Calculated properties

According to DFT-r2SCAN, Mg<sub>6</sub>RhAu<sub>5</sub> in Cmmm has a shear modulus of 29.7 GPa, a Young's modulus of 80.8 GPa, a Poisson ratio of 0.36, a density of 10.1 g/cm³, a hydrostatic bulk modulus of 97.4 GPa and a universal anisotropy index of 5.6.
At the DFT-r2SCAN level, La<sub>5</sub>AlSi<sub>2</sub> in I4/mcm shows a shear modulus of 24.2 GPa, a Young's modulus of 61.5 GPa, a Poisson ratio of 0.27, a density of 5.48 g/cm³, a hydrostatic bulk modulus of 43.0 GPa and a universal anisotropy index of 0.37.
At the DFT-r2SCAN level, HfTi<sub>2</sub>NiRh<sub>2</sub>Al<sub>3</sub> in Amm2 shows a shear modulus of 80.1 GPa, a Young's modulus of 207 GPa, a Poisson ratio of 0.29, a density of 7.51 g/cm³, a hydrostatic bulk modulus of 165 GPa and a universal anisotropy index of 0.15.
According to DFT-r2SCAN, YScB<sub>4</sub> in P6/mmm has a shear modulus of 179 GPa, a Young's modulus of 404 GPa, a Poisson ratio of 0.13, a density of 4.43 g/cm³, a hydrostatic bulk modulus of 180 GPa and a universal anisotropy index of 0.04.
According to DFT-r2SCAN, ScCoB<sub>4</sub> in Pbam has a shear modulus of 185 GPa, a Young's modulus of 441 GPa, a Poisson ratio of 0.19, a density of 4.76 g/cm³, a hydrostatic bulk modulus of 233 GPa and a universal anisotropy index of 0.20.
According to DFT-r2SCAN, Zr2RhPd in Amm2 has a shear modulus of 34.5 GPa, a Young's modulus of 96.5 GPa, a Poisson ratio of 0.40, a density of 8.78 g/cm³, a hydrostatic bulk modulus of 152 GPa and a universal anisotropy index of 1.7.
At the r2SCAN+U+rVV10 level, RbTiI<sub>3</sub> in P1 shows a shear modulus of 4.8 GPa, a Young's modulus of 13.0 GPa, a Poisson ratio of 0.35, a density of 4.38 g/cm³, a hydrostatic bulk modulus of 14.9 GPa and a universal anisotropy index of 0.57.
According to DFT-r2SCAN, Ag<sub>5</sub>SbSe<sub>4</sub> in Immm has a shear modulus of 13.9 GPa, a Young's modulus of 38.6 GPa, a Poisson ratio of 0.39, a density of 6.85 g/cm³, a hydrostatic bulk modulus of 58.3 GPa and a universal anisotropy index of 1.3.
At the DFT-r2SCAN level, La<sub>3</sub>Ir<sub>2</sub>PtZn<sub>3</sub> in P-62m shows a shear modulus of 29.4 GPa, a Young's modulus of 80.0 GPa, a Poisson ratio of 0.36, a density of 10.4 g/cm³, a hydrostatic bulk modulus of 94.5 GPa and a universal anisotropy index of 0.62.
At the DFT-r2SCAN level, ScZr<sub>3</sub>Zn<sub>8</sub> in P3m1 shows a shear modulus of 66.3 GPa, a Young's modulus of 165 GPa, a Poisson ratio of 0.24, a density of 7.02 g/cm³, a hydrostatic bulk modulus of 106 GPa and a universal anisotropy index of 0.00.
According to DFT-r2SCAN, Sr<sub>3</sub>OS<sub>2</sub> in P-3m1 has a shear modulus of 34.6 GPa, a Young's modulus of 87.2 GPa, a Poisson ratio of 0.26, a density of 4.00 g/cm³, a hydrostatic bulk modulus of 60.5 GPa and a universal anisotropy index of 0.32.
At the DFT-r2SCAN level, MnIr4Ga3 in Pmmm shows a shear modulus of 96.8 GPa, a Young's modulus of 256 GPa, a Poisson ratio of 0.32, a density of 15.5 g/cm³, a hydrostatic bulk modulus of 240 GPa and a universal anisotropy index of 0.19.
According to DFT-r2SCAN, Bi<sub>2</sub>V<sub>3</sub>S<sub>6</sub> in P6<sub>3</sub>/mcm has a shear modulus of 26.7 GPa, a Young's modulus of 69.1 GPa, a Poisson ratio of 0.30, a density of 5.47 g/cm³, a hydrostatic bulk modulus of 55.6 GPa and a universal anisotropy index of 4.6.
At the DFT-r2SCAN level, Y<sub>6</sub>Au<sub>2</sub>Se<sub>3</sub>S in C2/m shows a shear modulus of 37.5 GPa, a Young's modulus of 96.7 GPa, a Poisson ratio of 0.29, a density of 6.82 g/cm³, a hydrostatic bulk modulus of 76.1 GPa and a universal anisotropy index of 1.7.
At the r2SCAN+rVV10 level, C<sub>12</sub>H<sub>17</sub>OP in P2<sub>1</sub> shows a shear modulus of 3.6 GPa, a Young's modulus of 9.7 GPa, a Poisson ratio of 0.37, a density of 1.30 g/cm³, a hydrostatic bulk modulus of 11.8 GPa and a universal anisotropy index of 6.0.
According to DFT-r2SCAN, YMg5Ag2 in Immm has a shear modulus of 24.0 GPa, a Young's modulus of 62.4 GPa, a Poisson ratio of 0.30, a density of 4.02 g/cm³, a hydrostatic bulk modulus of 50.0 GPa and a universal anisotropy index of 3.2.
According to DFT-r2SCAN, TiV<sub>2</sub>Mn in Immm has a shear modulus of 47.9 GPa, a Young's modulus of 133 GPa, a Poisson ratio of 0.38, a density of 6.45 g/cm³, a hydrostatic bulk modulus of 190 GPa and a universal anisotropy index of 6.8.
At the DFT-r2SCAN level, LaY in R-3m shows a shear modulus of 20.9 GPa, a Young's modulus of 51.3 GPa, a Poisson ratio of 0.23, a density of 5.43 g/cm³, a hydrostatic bulk modulus of 31.4 GPa and a universal anisotropy index of 1.5.
According to DFT-r2SCAN, PdCuZn4 in C2/m has a shear modulus of 31.8 GPa, a Young's modulus of 88.1 GPa, a Poisson ratio of 0.39, a density of 8.87 g/cm³, a hydrostatic bulk modulus of 129 GPa and a universal anisotropy index of 14.
According to DFT-r2SCAN, Sc<sub>2</sub>Rh<sub>6</sub>P in Fm-3m has a shear modulus of 64.5 GPa, a Young's modulus of 175 GPa, a Poisson ratio of 0.36, a density of 8.96 g/cm³, a hydrostatic bulk modulus of 202 GPa and a universal anisotropy index of 0.16.
At the DFT-r2SCAN level, Sc<sub>4</sub>CBi<sub>2</sub>N in P-3m1 shows a shear modulus of 53.0 GPa, a Young's modulus of 135 GPa, a Poisson ratio of 0.28, a density of 7.09 g/cm³, a hydrostatic bulk modulus of 101 GPa and a universal anisotropy index of 0.25.
According to r2SCAN+rVV10, Ba<sub>4</sub>AsP<sub>2</sub> in I-42d has a shear modulus of 14.6 GPa, a Young's modulus of 38.6 GPa, a Poisson ratio of 0.32, a density of 4.86 g/cm³, a hydrostatic bulk modulus of 36.5 GPa and a universal anisotropy index of 0.71.
At the DFT-r2SCAN level, HfTa2Ga in Cmcm shows a shear modulus of 55.4 GPa, a Young's modulus of 149 GPa, a Poisson ratio of 0.34, a density of 13.7 g/cm³, a hydrostatic bulk modulus of 159 GPa and a universal anisotropy index of 4.1.
At the DFT-r2SCAN level, Y<sub>3</sub>Zn<sub>2</sub>Ga in P4/mmm shows a shear modulus of 40.5 GPa, a Young's modulus of 101 GPa, a Poisson ratio of 0.25, a density of 5.70 g/cm³, a hydrostatic bulk modulus of 67.3 GPa and a universal anisotropy index of 0.73.